DFT results

amorphous InGaZnO4, O atom (bonded to 1 In, 1 Ga and 2 Zn; 3.22 Å from the defect) at an O vacancy holding one H (charge +1; as H on metal; the missing O was bonded to 1 In, 1 Ga and 1 Zn; nearest metals Ga at 1.7 Å, Zn at 2.1 Å, In at 2.3 Å, Zn at 2.8 Å and Zn at 3.0 Å) | DFT-r2SCAN (remark: such values missed their lab check; a learned potential made the glass) | ¹⁷O C_Q 1.79 MHz | electric field gradient asymmetry parameter 0.34